Computed values

According to r²SCAN+rVV10, rhombohedral RbAg2IrCl6 (R-3, #148) has an electrons per atom (filled shells, Rb 4p) of 6.0, a band centre from the valence band top (filled shells, Rb 4p) of -10.28 eV, an electrons per atom (filled shells, Ag 4d) of 9.9, a band centre from the valence band top (filled shells, Ag 4d) of -1.89 eV, an electrons per atom (filled shells, Ir 5d) of 7.4 and a band centre from the valence band top (filled shells, Ir 5d) of -2.31 eV. According to r2SCAN, tetragonal BaCu2Sn2 (I4/mmm, #139) has a density of 6.97 g/cm³. At the r2SCAN level, orthorhombic Rh2TaSi (Cmcm, #63) shows a colour CIELAB (L*) of 79, a colour CIELAB (a*) of 1, a colour CIELAB (b*) of 1 and a colour CIELAB (C*) of 2. According to r²SCAN + SOC, U2V2O11 (P21/c) has a valence spin splitting of 0.00 meV, a valence spin splitting coefficient α of 0.00 eV Å, a conduction spin splitting of 0.00 meV and a conduction spin splitting coefficient α of 0.00 eV Å.